Calculated properties

| Crystal | Symmetry | Theory | Result |
|---|---|---|---|
| TbRh₂Si₂ | I4/mmm | r²SCAN | principal EFG component Vzz at the Rh site -1.57 ×10²¹ V/m²; EFG asymmetry parameter η at the Rh site 0.00; principal EFG component Vzz at the Si site 0.84 ×10²¹ V/m²; EFG asymmetry parameter η at the Si site 0.00 |
| FeRu₂Ir₆ | C2/m | r²SCAN | nearest-neighbour Ir–Ir distance 2.63 angstrom; first-neighbor distance r(Fe–Ir) 2.67 angstrom; first-neighbor distance r(Ru–Ir) 2.67 angstrom |
| WPt6Cu | P4/mmm | r²SCAN | nearest-neighbour Pt–Pt distance 2.73 angstrom; first-neighbor distance r(W–Pt) 2.73 angstrom; first-neighbor distance r(Pt–Cu) 2.77 angstrom |
| C₁₄H₁₄ClNO₅ | P2₁ | r2SCAN+rVV10 | energy above hull (E_hull) 318 meV/atom; atomization energy per atom 4.86 eV/atom; mass per unit volume 1.55 g/cm^3 |
| Ba₂CaWO₆ (barium calcium tungstate) | R3̄ | r²SCAN | modulus of the oxygen nuclear quadrupole coupling e²Qq/h 0.159 MHz; highest ν_NQR(O) 0.044 MHz |
| Y₃Co₂Si₇ | Cmmm | r²SCAN | average Bader volume per Y atom 14.3 Å3; average Bader volume per Co atom 14.9 Å3; average Bader volume per Si atom 17.8 Å3 |
| USe₂I₂ | P1̄ | r2SCAN+rVV10 | me* 16.00 m0 |
| Mn3O4F2 | P-1 | r2SCAN+U | relative change in magnetic moment per unit volumetric strain, (dM/M)/(dV/V) 0.34; bulk modulus (K) 173 GPa |
| NaI·2H₂O | P1̄ | r2SCAN+rVV10 | electron effective mass parallel to the layers 0.40 m0; electron density-of-states effective mass 0.39 m0; conduction-band effective DOS at room temperature 6.2e+18 cm⁻³; energy difference between the first and second conduction bands 1.75 eV; hole effective mass 4.6 m0; in-plane mh* 6.6 m0 |
| ZnFe₂O₄ (zinc ferrite) | R3m | r2SCAN+U | effective mass of electrons in the (001) plane 2.1 m0; c-axis electron effective mass 5.9 m0 |
| C₇H₉NO₄S | P1̄ | r2SCAN + SOC | spin splitting of the valence band 0.00 meV; spin-splitting parameter α of the valence band 0.00 eV Å; conduction-band spin splitting 0.00 meV; spin-splitting coefficient αCB 0.00 eV Å |
| YAuS₂ | R3̄m | r2SCAN+rVV10 | average Bader volume per Y atom 14.5 Å3; average Bader volume per Au atom 32.9 Å3; average Bader volume per S atom 28.9 Å3 |
| Rb₄Fe₃F₁₂ | C2/m | HSE06 | calculated band gap Eg 2.4 eV |
| Nb₂Pd₉Ga | P4/mmm | r²SCAN | volume per atom 15 Å³ per atom |
| Hf(SeO₃)₂ (hafnium selenite) | R3 | r2SCAN+rVV10 | elastic tensor component C15 -0.1 GPa |
| La₂Ru₂In₃ | P1̄ | r²SCAN | elastic tensor component C44 40.5 GPa; elastic tensor component C55 60.6 GPa; elastic tensor component C66 26.6 GPa; elastic tensor component C14 0.2 GPa; elastic tensor component C15 2.4 GPa; elastic tensor component C16 14.2 GPa |